DFT results

- Ni₃CaSi₂ (P6/mmm), Zn on the Si site, 1 of 12 replaced: r²SCAN+rVV10 density of states within about 0.4 eV of the Fermi level 0.522 states/eV per atom
- Mo₇Ti (P4/mmm): DFT-r2SCAN density of states within about 0.4 eV of the Fermi level 0.518 states/eV per atom
- Cu₂Ag₅(112̄0) (R3̄m), d_slab = 5.6 Å: EAM (force field) surface energy 1.2 J/m2
- Ti₂Hf₄SiGe₃ (Cm): DFT-HSE06 volume 18 Å³/atom
- YCoAl2 (Cmcm), (001) surface, 3.5 Å film: r²SCAN+rVV10+SOC work function 3.7 eV
- Pt6Cu5As (Immm), (001) surface, 5.9 Å film: DFT-PBEsol surface energy 2.2 J/m2
- MnSr₃N₃(0001) (P6₃/m), d_slab = 7.8 Å: DFT-HSE06 (remark: doubtful: it includes the strain energy of another functional's geometry) surface energy 0.6 J/m2
- NbTe5 (Cmcm), sheet, 1 layer: r²SCAN+D3(BJ) mean distance to the nearest neighbour 2.817 Å, height between the outermost atoms 4.894 Å, lattice constant a 3.804 Å, lattice constant b 13.95 Å
- alpha-MgLiN (F4̄3m): MACE-MPA-0 (machine-learned potential) volume 11 Å³/atom
- W₂Nb₃TaC₃ (P3m1), neutral W monovacancy (site 2 of 2), 36-atom supercell, referenced to the pure elements: DFT-PBEsol defect formation energy 3.9 eV
- BiInAg₄ (F4̄3m), neutral antisite In on the Bi sublattice, 24-atom supercell, referenced to the pure elements: WC (remark: doubtful: it includes the strain energy of another functional's geometry) defect formation energy 0.2 eV
- PbMgSSe (P6̄m2), Te on the S site (next to 6 Mg), 1 of 8 replaced: DFT-r2SCAN substitution energy 1.1 eV